First-principles data

Crystal & Space group & Case & Functional & Polycrystalline transverse sound velocity [km/s] & Debye temperature from elastic wave velocities [K] \\
\hline
BaGa2GeZn & No. 22 & F222 ordering & PET-OMat-S (machine-learned potential) & 2.003 & 233.3 \\
AlAsB3P3 & No. 25 & - & DFT (r2SCAN) & 5.688 & 772.6 \\